Simulation summary

* reaction H<sub>2</sub>O + Ge(OH)<sub>3</sub>(NH<sub>2</sub>) → NH<sub>3</sub> + Ge(OH)<sub>4</sub> in aqueous solution, non-ionized species at 1 mol·L⁻¹ in pure water, solvent not modeled explicitly: PBE0-D3(BJ)/SMD//B3LYP-D4 (remark: checked against only a few measurements) free-energy change ΔG from reactants to products at 25 °C -21.0 kJ/mol
* H-stacked WS<sub>2</sub>-on-MoS<sub>2</sub> bilayer in metal-over-metal (AbA CbC) registry, site letters run upward, anions uppercase, layers constrained to equal in-plane lattice constants, doped between two symmetric gate electrodes, Fermi statistics at 300 K, nuclei fixed: r2SCAN+rVV10 (remark: not checked against measurements; rough if the carriers fill a light pocket) Fermi level position with respect to the VBM for 3×10¹³ holes/cm² -65 meV, Fermi level position with respect to the VBM for 1×10¹³ holes/cm² -7 meV, Fermi level position with respect to the VBM for 0.3×10¹³ holes/cm² 33 meV, E<sub>F</sub> − E<sub>CBM</sub> at an electron doping of 0.3×10¹³ cm⁻² -26 meV, E<sub>F</sub> − E<sub>CBM</sub> at an electron doping of 1×10¹³ cm⁻² 15 meV, E<sub>F</sub> − E<sub>CBM</sub> at an electron doping of 3×10¹³ cm⁻² 62 meV
* gaseous OMCTS, name: octamethylcyclotetrasiloxane: binary-encounter-Bethe (BEB) theory on Hartree-Fock orbitals with an ωB97M-V threshold (remark: not checked against measurements) total electron impact ionisation cross-section at 70 eV 38.2 Å², total electron impact ionisation cross-section at 100 eV 37.7 Å², total electron impact ionisation cross-section at 200 eV 30.3 Å², total electron impact ionisation cross-section at 500 eV 17.9 Å², total electron impact ionisation cross-section at 1000 eV 10.9 Å²
* oxygen interstitial (O_i) in amorphous Ga-Zn oxide with Ga:Zn = 5:1, at a site where it rests at charge 0 as a peroxide ion, with O bonded to Zn at 2.05 Å, Ga at 2.11 Å, Ga at 2.34 Å, and O bonded to Ga at 1.83 Å: HSE06 (relaxed in HSE06) (remark: a learned potential made the glass; not checked against measurements, and a related check on crystals missed; one site in one model) U_eff -0.53 eV
* amorphous SiO2 with 4.1 OH per nm², reaction O-H* + HfCp2Cl2 → O-Hf(C5H5)Cl2* + CpH (HfCp2Cl2 = dichlorobis(cyclopentadienyl)hafnium) at a full inhibitor layer of (dimethylamino)trimethylsilane (bound by SiMe3(NMe2) + H* → SiC3H9* + C2H7N; 2.8 per nm²), 1.45 nm² cell, gas at 10 Pa: transition-state theory on rev-vdW-DF2//r2SCAN+rVV10 (remark: not checked against measurements; a higher saddle may lie on the way; a spectator ligand has slipped on or left its metal; one patch of a glass that a learned potential made; the slab has a lower form; with estimated vibrations) base-10 logarithm of the unimolecular rate constant from the adsorbed state in s⁻¹ at 250 °C -26.3
* loss of one H atom from adsorbed BH<sub>3</sub> to the Mo(110) surface, leaving BH<sub>2</sub>* and H*, at a fluorine precoverage of 10.7 atoms per nm², slab area 1.12 × 10⁻¹⁴ cm² per cell: harmonic transition-state theory on rev-vdW-DF2 (remark: this method missed its lab check on clean surfaces' barriers; the layer rearranges into a higher form than its reference, and a lower one may exist; the layer has a lower arrangement that the search missed) log10 of the forward rate constant in s⁻¹ at 200 °C 12.0, log10 of the forward rate constant in s⁻¹ at 300 °C 12.2, log10 of the forward rate constant in s⁻¹ at 400 °C 12.4, log10(k<sub>rev</sub>/s⁻¹) at 300 °C, per site at unit coverages 9.0
* polar orthorhombic (Pca21) HfO2 with Y on 12.5% of the cation sites, Si on 6.25% of the cation sites and compensating vacancies on 3.12% of the O sites, stress-free, one quasi-random Hf26Y4Si2O62 cell, uniform polarization reversal with oxygen crossing the cation planes, through Pbcm: HSE06 on r2SCAN+rVV10 geometries (remark: the polar phase is strongly distorted) calculated band gap (at the transition state) 5.2 eV
* amorphous oxide with a metal composition of In:Ga:Zn = 5:1:3, In atom (bonded to 6 O at 2.07 to 2.32 Å), quenched, defect-free, sample ID 1: LAK on r2SCAN geometries (remark: such values missed their lab check, which had only other elements; a learned potential made the glass; the sign means little, as η is near 1) C_Q(¹¹⁵In) -220 MHz
* ferroelectric LiNbO3 in R3c, La on Nb's site: r2SCAN meta-GGA Bader charge on La for defect charge state q = +4 2.21 e, Bader charge on La for defect charge state q = +2 2.20 e, Bader charge on La for defect charge state q = -2 2.14 e
* reaction Ru(C6H6)(tmm)(g) + 11/2 O2(g) → Ru(s) + C6H6(g) + 4 CO2(g) + 3 H2O(g), tmm: trimethylenemethane: CCSD(T) with measured sublimation enthalpies heat of reaction at 298 K (ΔH) -26.07 eV
* amorphous oxide with a metal composition of In:Ga:Zn = 1:1:4, Zn atom (bonded to 4 O and 1 H; to 4 O without the defect; 1.79 Å from the defect) at an O vacancy holding two H (charge +2; as one H on metal and a hydroxyl; the missing O was bonded to 4 Zn; nearest metals Zn at 2.0 Å, Zn at 2.3 Å, Zn at 2.3 Å, Zn at 2.3 Å and Zn at 3.5 Å): HSE06 on r2SCAN geometries (remark: such values missed their lab check; a learned potential made the glass) C_Q (e²qQ/h) of ⁶⁷Zn 14.1 MHz
* cyclo[CH(SiCl<sub>3</sub>)CHCHCHCH](a) → cyclo[CH(SiCl<sub>2</sub>)CHCHCHCH](a) + Cl(a) step on a NiSi<sub>2</sub>(111) slab with Si termination: RPBE//rev-vdW-DF2 transition-state energy relative to the adsorbed reactant 1.68 eV, apparent activation energy relative to the gas-phase reactant 1.50 eV
* adsorbed layer of Mo atoms on Si-terminated Mo<sub>3</sub>Si(110), slab area 1.35 × 10⁻¹⁴ cm² per cell: r2SCAN+rVV10//rev-vdW-DF2 (remark: not checked against measurements; lies above a mixture of thinner and denser layers in rev-vdW-DF2) adsorbate formation energy averaged over the layer, 14.8 nm⁻², taking Mo(s) as the zero of energy for Mo 0.50 eV
* InGaZnO<sub>4</sub> in a low-density amorphous state at 5.53 g/cm³, metal atom (of those within 4 Å) whose 1s level changes most at interstitial H (charge +1): r2SCAN ΔSCF (remark: not checked against measurements; a learned potential made the glass; without the cell's charged background, about 0.2 eV higher per unit of positive charge; some sites aren't minima in HSE06; some sites include a lasting rearrangement of the glass) average Zn 2p binding energy shift for 11 sites occupied by Zn, with respect to the Zn average in the defect-free film 0.30 eV, lowest Zn 2p chemical shift from the mean zinc binding energy in the defect-free film (11 sites where the atom is zinc) -0.25 eV, Zn 2p core-level binding energy shift relative to the Zn average in the defect-free film (maximum over 11 sites where the atom is Zn) 0.64 eV
* amorphous In2O3, In atom (neighbours O at 2.02, 2.10, 2.14 and 2.22 Å; H at 1.82 Å; nearest metal In at 3.23 Å; 1.82 Å from the defect) at interstitial H (charge -1; as H on metal; nearest metals In at 1.8 Å, In at 1.9 Å, In at 3.2 Å, In at 3.3 Å and In at 3.4 Å): HSE06 ΔSCF on r2SCAN geometries (remark: not checked against measurements; a learned potential made the glass; usually not the lowest form at this charge; includes a lasting rearrangement of the glass; without the cell's charged background, about 0.2 eV higher per unit of positive charge) In 3d XPS binding energy shift vs. the mean over In atoms in the defect-free film -0.13 eV
* the gas-phase reaction WOCl2 → WCl2 + O: rev-vdW-DF2//PBE0-D3(BJ) (remark: not checked against measurements; a ground state's spin is unsure) ΔH<sub>rxn</sub> at 298 K 797.0 kJ/mol